DFT results

According to transition-state theory on HSE06-D3(BJ)//r2SCAN+rVV10, the reaction [C5H9O2]* + Hf(NMe2)4 → NMe2* + [C5H9O2]Hf(NMe2)3 (Hf(NMe2)4 = tetrakis(dimethylamido)hafnium) at a full inhibitor layer of pivalic acid (bound by tBuCOOH + OH* → C5H9O2* + H2O; 2.8 per nm²) on amorphous SiO2 with 4.1 OH per nm² (1.45 nm² cell, gas at 10 Pa) (remark: not checked against measurements; an unconfirmed saddle; one patch of a glass that a learned potential made; the slab has a lower form; with estimated vibrations) has a log10 of the rate constant of the reaction from the adsorbed state in s⁻¹ (250 °C) of -10.8.